In₄SiGe₃O₁₄ (R3̄m); SevenNet-0+D3(BJ) (machine-learned potential) (remark: doubtful: the cell and its end members may not have kept one structure); E_mix (ref. In₂Ge₂O₇ and In₂Si₂O₇, both Fd3̄m) 0.874 meV per atom
In₂SiGeO₇ (Imma); r2SCAN0 (remark: doubtful: it includes the strain energy of another functional's geometry); E_mix (ref. In₂Ge₂O₇ and In₂Si₂O₇, both Fd3̄m) -1.674 meV per atom
In₄Si₃GeO₁₄ (R3̄m); r2SCAN0 (remark: doubtful: it includes the strain energy of another functional's geometry); E_mix (ref. In₂Ge₂O₇ and In₂Si₂O₇, both Fd3̄m) -1.339 meV per atom